Calculated properties

| crystal | symmetry | experiment | theory | result |
|---|---|---|---|---|
| Fe<sub>4</sub>Mg<sub>11</sub>O<sub>15</sub> | Immm | - | r2SCAN meta-GGA | calculated density 4.27 g cm⁻³; energy relative to the most stable decomposition products 72 meV per atom; cohesive energy E<sub>c</sub> 5.16 eV/atom |
| Hf<sub>3</sub>YN<sub>5</sub> | Cm | - | r2SCAN meta-GGA | calculated density 9.46 g cm⁻³; energy relative to the most stable decomposition products 24 meV per atom; cohesive energy E<sub>c</sub> 7.16 eV/atom |
| high-pressure monoclinic niobium trisulfide | - | NbS3 (distorted ZrSe3 type, P-1): density 4.143 g/cm³ | r²SCAN+rVV10 | calculated density 4.16 g cm⁻³; energy relative to the most stable decomposition products -37 meV per atom; cohesive energy E<sub>c</sub> 4.97 eV/atom; DOS at E<sub>F</sub> 0.11 per eV per atom |
| Cu<sub>4</sub>Ba<sub>3</sub>P<sub>2</sub> | P-3m1 | - | vdW-DF-cx | calculated density 5.84 g cm⁻³; DOS at E<sub>F</sub> 0.40 per eV per atom |
| Pt<sub>2</sub>Hf<sub>2</sub>N | P-3m1 | - | r2SCAN meta-GGA | calculated density 15.96 g cm⁻³; energy relative to the most stable decomposition products 334 meV per atom; cohesive energy E<sub>c</sub> 6.91 eV/atom; DOS at E<sub>F</sub> 0.51 per eV per atom |
| AlIn<sub>2</sub>O<sub>4</sub>F | Pnma | - | r²SCAN+rVV10 | calculated density 6.24 g cm⁻³; energy relative to the most stable decomposition products 48 meV per atom; cohesive energy E<sub>c</sub> 5.16 eV/atom |
| 2H-MoS2 | P63/mmc | density 5.06 g/cm³ (molybdenite) | rev-vdW-DF2 | calculated density 4.95 g cm⁻³; energy relative to the most stable decomposition products -291 meV per atom |
| SnHf<sub>3</sub>C<sub>2</sub>Sb | R3m | - | r2SCAN meta-GGA | calculated density 10.08 g cm⁻³; energy relative to the most stable decomposition products 78 meV per atom; cohesive energy E<sub>c</sub> 6.47 eV/atom; DOS at E<sub>F</sub> 0.33 per eV per atom |